r²SCAN+U predicts that Sr<sub>3</sub>MnNb<sub>2</sub>O<sub>9</sub> (space group P-3m1) (remark: has imaginary modes) has a most imaginary phonon frequency of -161 cm-1, a highest phonon frequency of 852 cm-1 and a highest longitudinal phonon frequency at gamma of 845 cm-1.

r²SCAN+rVV10 predicts that LaTaS<sub>4</sub> (space group I4<sub>1</sub>/amd) (remark: has imaginary modes) has a most imaginary phonon frequency of -45 cm-1 and a highest phonon frequency of 484 cm-1.